Computed values

- InSc₂N₃ (space group No. 164), Cd_{In} defect, site fraction 1/6: PW91 (remark: doubtful: it includes the strain energy of another functional's geometry) substitution energy 1.41 eV
- AlGaP₂ (space group No. 160), Te_{P} defect (next to 1 Al and 3 Ga), site fraction 1/14: PET-OMat-S (machine-learned potential) substitution energy 0.76 eV
- InSb₃Se₂Te₄ (space group No. 1), P_{Se} defect (next to 1 In and 2 Sb), site fraction 1/6: PET-OMat-S+D3(BJ) (machine-learned potential) substitution energy 1.16 eV
- Al₄In₄P₄Sb₃As (space group No. 160), Cd_{In} defect (next to 3 P and 1 Sb), site fraction 1/8: PET-OMat-S (machine-learned potential) substitution energy 0.51 eV